DFT results

* Sn3SeTe2 [P-3m1], -0.75% biaxial strain in the (0001) plane: PET-OMAD-S (machine-learned potential) lowest ω_opt(Γ) (< 0 if imaginary) 32.16 cm^-1
* ZnOsAs2 [R3m]: MACE-MPA-0 (machine-learned potential) lowest ω_opt(Γ) (< 0 if imaginary) 46.31 cm^-1
* PtNiAl4 [I422]: RPBE lowest ω_opt(Γ) (< 0 if imaginary) 125.4 cm^-1
* SnZnSSe [P3m1]: PBE lowest ω_opt(Γ) (< 0 if imaginary) 31.90 cm^-1
* Mg2HgS2Se [Cm], on the lattice of Cd2HgS2Se: r2SCAN lowest ω_opt(Γ) (< 0 if imaginary) 40.93 cm^-1
* ordered Hf0.5Zr0.5S2 [P-4m2]: PBE lowest ω_opt(Γ) (< 0 if imaginary) -66.46 cm^-1
* AlN, sheet, -1.6% biaxial strain in its plane: PBE lowest ω_opt(Γ) (< 0 if imaginary) 392.6 cm^-1
* In2GaPAs2 [Cm], -2% biaxial strain in the (001) plane: SevenNet-l3i5 (machine-learned potential) lowest ω_opt(Γ) (< 0 if imaginary) 67.54 cm^-1